Computed values

Crystal; Method; Remark; Result
cadmium (0001)/strontium hafnate (001) stack; r2SCAN+rVV10; this method failed a lab check: a work of adhesion's change between two substrates; "work of separation (WoS) 0.66 J/m²; min(W_sep, 2γ_metal) 0.66 J/m²; equilibrium contact angle 64 °"
beryllium selenide (110)/cubic zinc sulfide (110) interface; r2SCAN+rVV10; -; "work of separation (WoS) 1.44 J/m²; shortest interatomic distance across the interface 2.09 Å; potential step due to the interface dipole 0.18 eV"
lanthanum niobate (010)/tantalum(V) nitride (110) interface; r2SCAN+rVV10; -; "work of interfacial separation 1.42 J/m²; shortest interatomic distance across the interface 2.06 Å; interfacial dipole shift -1.02 eV"
Hf3AlN (001)/silver (111) interface; r2SCAN+rVV10; -; "work of interfacial separation 2.51 J/m²; shortest interatomic distance across the interface 2.54 Å; contact potential difference Φ(film) − Φ(substrate) -0.56 eV"
titanium nitride (100)/polonium (100) interface; r2SCAN+rVV10; -; "work of interfacial separation 1.17 J/m²; shortest interatomic distance across the interface 3.01 Å; contact potential difference Φ(film) − Φ(substrate) -1.73 eV"
I4/mcm Ni2B(101) on P-3m1 BaMg2As2(0001); r2SCAN+rVV10; this method failed a lab check: work of separation; work of interfacial separation 2.08 J/m²
titanium disilicide (111) (Fddd)/barium zinc fluoride (110) interface; r2SCAN+rVV10; this method failed a lab check: work of separation; work of interfacial separation 0.70 J/m²
ditantalum nitride (0001)/PrMg2 (111) interface; r2SCAN+rVV10; -; "work of interfacial separation 2.80 J/m²; shortest interatomic distance across the interface 2.12 Å; contact potential difference Φ(film) − Φ(substrate) 0.96 eV"
R-3m RbLuS2(10-14) on P-4m2 AlGaAs2(100) [zincblende (110)]; r2SCAN+rVV10; -; "work of interfacial separation 0.73 J/m²; shortest interatomic distance across the interface 2.33 Å; interfacial dipole shift -1.65 eV"
bismuth (01-12)/cobalt(II) fluoride (100) interface; r2SCAN+rVV10; this method failed a lab check: work of separation; work of interfacial separation 0.31 J/m²
indium (101)/barium fluoride (111) stack; r2SCAN+rVV10; this method failed a lab check: a work of adhesion's change between two substrates; "work of separation (WoS) 0.33 J/m²; min(W_sep, 2γ_metal) 0.33 J/m²; equilibrium contact angle 111 °"
CuZn (110)/magnesium oxide (001) stack; r2SCAN+rVV10; this method failed a lab check: a work of adhesion's change between two substrates; "work of separation (WoS) 0.62 J/m²; min(W_sep, 2γ_metal) 0.62 J/m²; equilibrium contact angle 128 °"
Mn3Ga (001)/SmRh (100) interface; r2SCAN+rVV10; -; "work of interfacial separation 3.88 J/m²; shortest interatomic distance across the interface 2.37 Å; contact potential difference Φ(film) − Φ(substrate) 0.09 eV"
ScPd3 (110)/lithium telluride (111) interface; r2SCAN+rVV10; this method failed a lab check: work of separation; work of interfacial separation 1.52 J/m²
Ba5Sb4 (100)/magnesium fluoride (100) interface; r2SCAN+rVV10; -; "work of interfacial separation 0.77 J/m²; shortest interatomic distance across the interface 2.57 Å; interfacial dipole shift -0.21 eV"
NaHoS2 (10-14)/yttrium platinum antimonide (110) interface; r2SCAN+rVV10; -; "work of interfacial separation 0.87 J/m²; shortest interatomic distance across the interface 2.54 Å; interfacial dipole shift -0.55 eV"